With r²SCAN+rVV10, we obtain for a parallel bilayer of GaS sliding from AbbA BccB to AbbA CaaC stacking (at +4% biaxial strain, sites lettered from the bottom, anions in capitals) (remark: not checked against measurements) a γ_DW (shear, Frenkel-Kontorova) of 0.728 eV/nm, a tensile domain wall energy (Frenkel-Kontorova model) of 1.142 eV/nm and a tensile DW width (FK model) of 6.06 nm.
Calculations on a parallel bilayer of WSi2N4 sliding from AbBcBbA BcCaCcB to AbBcBbA CaAbAaC stacking (under a vertical pressure of 8 GPa, sites lettered from the bottom, anions in capitals) with optB86b-vdW (remark: not checked against measurements) yield a γ_DW (shear, Frenkel-Kontorova) of 2.829 eV/nm, a tensile domain wall energy (Frenkel-Kontorova model) of 4.717 eV/nm and a tensile DW width (FK model) of 6.79 nm.
Calculations on a bilayer of WSiGeN4 (N-Si-N-W-N-Ge-N from the bottom) on WSiGeN4 (N-Ge-N-W-N-Si-N from the bottom) sliding from AbBcBbA BcCaCcB to AbBcBbA CaAbAaC stacking (stacking sequence read from the bottom up, capital letters denote anions) with r²SCAN+rVV10 (remark: not checked against measurements) yield a γ_DW (shear, Frenkel-Kontorova) of 1.719 eV/nm, a tensile domain wall energy (Frenkel-Kontorova model) of 2.892 eV/nm and a tensile DW width (FK model) of 11.30 nm.